DFT results

Hf2Mn4Zn3C3 (Cmcm) by r2SCAN → volume per atom 12.5 A^3/atom